{"formula": "aqueous [Zr(C2H5O2)(OH)(H2O)5]²⁺", "case": "distorted capped octahedral, singlet, ligand bound by 1 alcohol O, protonated at alcohol O; ligand, in any protonation state: ethylene glycol", "xc": "ωB97M-V/SMD//B3LYP-D4 with no outer waters", "orbital energy of the HOMO [eV]": -10.599, "orbital energy of the possibly diffuse LUMO [eV]": 0.409, "gas-to-solution transfer energy (continuum solvent model) [kJ/mol]": -889.5, "dipole moment about the center of mass [D]": 10.14}
{"formula": "[Pb(C6H4O2)(OH)]⁻(aq)", "case": "distorted trigonal pyramidal, singlet, ligand bound by 2 phenolic O; ligand, in any protonation state: catecholate", "xc": "ωB97M-V/SMD//B3LYP-D4 with no outer waters", "orbital energy of the HOMO [eV]": -7.113, "orbital energy of the possibly diffuse LUMO [eV]": 0.999, "gas-to-solution transfer energy (continuum solvent model) [kJ/mol]": -273.2, "dipole moment about the center of mass [D]": 8.14}